PBEsol predicts that monoclinic CsRb₂InBr₃Cl (Pm) has a formation energy of -1.59 eV per atom.